DFT results

Compound, Symmetry, System, Theory, Remark, Result
Al1 As1 Se3, C2/m, -, r2SCAN and r2SCAN+rVV10, -, static relative permittivity 9
Ag2 Hg1 S2 Se2 Si1, C2, -, DFT-r2SCAN, signs depend on the cell's orientation, e14 component of the piezoelectric stress tensor -0.16 C/m2; e16 component of the piezoelectric stress tensor 0.24 C/m2; e21 component of the piezoelectric stress tensor -0.01 C/m2; e22 component of the piezoelectric stress tensor -0.22 C/m2; e23 component of the piezoelectric stress tensor -0.41 C/m2; e25 component of the piezoelectric stress tensor -0.38 C/m2
TaB, Cmcm, at 600 K, DFT-r2SCAN, -, median heat-carrier MFP 91 nm; median phonon group velocity (heat-carrying modes) 2.4 km s⁻¹; median lifetime of heat-carrying phonons 35 ps
Ca1 Mn2 O8 Sr3, P4mm, -, r2SCAN+U, -, energy above the hull (EAH) 14 meV atom⁻¹; mass per unit volume 5.13 g/cm^3